| Formula | Symmetry | Case | Functional | Remark | Result |
|---|---|---|---|---|---|
| Al7BN8 | Cm | Cr dopant on an Al site, ordered alloy, 4b site with 4 N nearest neighbors at an average distance of 1.90 Å, chemical potentials set to those of the pure elements | HSE06 | a hybrid suits this metal reservoir poorly; not checked against measurements | formation energy with Fermi level in mid gap 2.73 eV; most stable charge with Fermi level in mid gap 0.00 e; formation energy with Fermi level at valence band top (charge +3) -0.66 eV; formation energy with Fermi level at valence band top (charge +2) -0.42 eV; formation energy with Fermi level at valence band top (charge +1) 0.33 eV; formation energy with Fermi level at valence band top (charge 0) 2.73 eV |
| Pca2₁ HfO2 with 6.25% Sc on cation sites, compensated by vacancies on 1.56% of O sites | - | (111) film, -1% biaxial strain, Hf30Sc2O63 SQS cell, homogeneous polarization switching via the tetragonal phase | r²SCAN+rVV10 | - | mean travel of the anions relative to the cations 0.555 Å; effective charge of an anion over its travel -1.95 e |
| amorphous InGaZnO4 (cooled at 3 K/ps) | - | O atom (bonded to 1 In, 1 Ga and 1 Zn at 1.83 to 2.14 Å), defect-free, quenched sample 6 | r²SCAN with semicore states | such values missed their lab check; a learned potential made the glass | quadrupole coupling C_Q of ¹⁷O 4.10 MHz |
| gas-phase conversion of InCl3 to InBrCl2 via protonolysis by HBr with release of HCl | - | - | transition-state theory with Eckart tunneling on ωB97M-V//ωB97X-D3(BJ) | this method missed its lab check on rates; overstated, as the saddle lies below the reactants | log10 of the reaction probability per collision (100 °C, high-pressure limit) -1.9; log10 of the reaction probability per collision (200 °C, high-pressure limit) -2.3; log10 of the reaction probability per collision (300 °C, high-pressure limit) -2.5; log10 of the reaction probability per collision (400 °C, high-pressure limit) -2.7 |
| the reaction HCOOH* → COOH* + H* on Ru(0001) precovered with 4.9 C2H5 per nm² | - | 1.02 nm² cell | harmonic transition-state theory on r²SCAN+rVV10//rev-vdW-DF2 | the same calculation in rev-vdW-DF2 missed its lab check on clean surfaces' barriers; the layer has a lower arrangement that the search missed; the search may have missed a lower arrangement of the layer; the barrier may be far too high, as the top wasn't joined to the reactant; no saddle, as the path falls straight to the products | log10 of the forward rate constant in s⁻¹ (200 °C) 11.6; log10 of the forward rate constant in s⁻¹ (300 °C) 11.8; log10 of the forward rate constant in s⁻¹ (400 °C) 11.9; log10 of the backward rate constant in s⁻¹ (300 °C, per site at unit coverages) 3.9 |
| Si | Fd-3m | interstitial As at the Frank partial of interstitial type, Burgers vector 1/3⟨111⟩, line along ⟨110⟩, fault plane (111), core structure: 5/7 ring, with every atom fourfold, one defect per 15.4 Å of line | HSE06 on r²SCAN geometries | the same calculation in r2SCAN missed its lab check | binding energy to the dislocation (positive if they attract, Fermi level at mid-gap, charge +1 at the core and 0 in the bulk) 2.80 eV; binding energy to the dislocation (positive if they attract, charge 0) 2.66 eV; binding energy to the dislocation (positive if they attract, charge -1) 2.63 eV |
| monoclinic hafnium oxide | - | C dopant on an O site adjacent to a Zr dopant on a Hf site, charge -1, spin 1/2, on the O site with 4 Hf at a mean 2.20 Å, about C1 symmetry, nucleus: Hf with 6 O at 2.04 to 2.27 Å and 1 C at 2.27 Å, 2.27 Å from the atom with the most spin | PBEsol on HSE06 geometries | this charge is never the stable one; the isotropic part lacks core polarization | isotropic ¹⁷⁷Hf hyperfine coupling a 96.9 MHz; axial ¹⁷⁷Hf hyperfine coupling b (A∥ = a + 2b) 15.9 MHz |
| RuHF4···SiF(CH3)3 product complex formed by gas-phase ligand exchange between RuF5 and SiH(CH3)3 | - | spin multiplicity 4 | ωB97X-D3(BJ) | - | entropy at 298 K and 1 bar relative to the separated reactants -132.2 J/(mol K); total Hirshfeld charge on the first reactant's atoms -0.34 e; net spin population on the first reactant's atoms 3.02 |